DFT results

- Ga1 N2 Y1 (P3m1): PBEsol K0 129 GPa
- C1 N2 Ta2 W1 (P-6m2): PET-MAD-S 1.6 (machine-learned potential) K0 277 GPa